Calculated properties

[DFT-r2SCAN] diffusion of the pair of substitutional Cu and a vacancy on Ti sites along the Σ3 (111)[1-10] symmetric tilt grain boundary in rock-salt TiN (remark: not checked against measurements): ΔE_seg (reference: same defect in bulk TiN, negative = segregation favored) = 0.19 eV